Computed values

Formula  Space group  Functional  Formation energy [eV/atom]
tetragonal Pb10Mg2Te5Se6S  No. 107  PET-OMat-S (machine-learned potential)  -0.53